OH-terminated α-cristobalite SiO₂(101), 4.9 single SiOH/nm², reaction O-SiH2(NEt2)* + O3 → O-SiH(NEt2)(OOOH)* (oxidant's insertion; following O-H* + SiH2(NEt2)2 → O-SiH2(NEt2)* + HNEt2; the grafted Si is bonded to one O of the surface), periodic surface cell, 1.63 nm² by ωB97M-V//r²SCAN+rVV10 (remark: not checked against measurements) => adsorption energy before reaction, E(adsorbed) − E(separated) -0.02 eV, energy change on going from the separated reactants to the product -3.92 eV, product energy referenced to the separated reactants, at the energetically preferred site found -4.23 eV